Crystal & Space group & Functional & Result \\
\hline
LiCo$_3$Ge$_2$O$_8$ & C2/c & HSE06 & electronic band gap at the HSE06 level 1.53 eV \\
Ti$_5$InC$_4$ & R3m & r2SCAN & modulus of rigidity 106 GPa; elastic modulus (E) 268 GPa \\
LiAsTeSe & Cm & r2SCAN & density 4.83 g cm⁻³; formation energy with respect to competing phases 19 meV per atom \\
Lu2Fe2Ga11 & P4/mmm & r2SCAN & cell volume per atom 16.7 Å³ per atom \\